Computed values

Task: estimate the r2SCAN+D3(BJ) result for ordered ZrI2.5Br0.5 (Amm2).
Answer: lattice constant a 6.530 Å, lattice constant b 12.78 Å, lattice constant c 7.225 Å, density 4.939 g/cm³, mean distance to the nearest neighbour 2.832 Å and mean distance from Zr to its 8 nearest neighbours 2.975 Å

Q: What does r2SCAN give for P substituting for Se (next to 4 Cd) in Cd7HgS6Se2 (P3m1) (1 in 6)?
A: The lattice constant a is 4.192 Å, the lattice constant c is 27.51 Å, the mean distance from the doped site to its 4 nearest neighbours is 2.497 Å and the change in volume per atom is -0.543 %.

Q: What does r2SCAN give for Hg_Zn in Zn2Sn2NAs3 (C2) (1/8 substitution)?
A: The lattice constant a is 12.39 Å, the lattice constant b is 5.663 Å, the lattice constant c is 5.613 Å, the mean distance from the doped site to its nearest neighbour is 2.324 Å and the change in volume per atom is 1.700 %.

Task: estimate the PBEsol result for a vanadium-on-Ti substitution in TiNb3S6 (P6_322) (1/4 substitution).
Answer: lattice constant a 5.716 Å, lattice constant c 12.25 Å, mean distance from the doped site to its 6 nearest neighbours 2.380 Å and change in volume per atom -0.603 %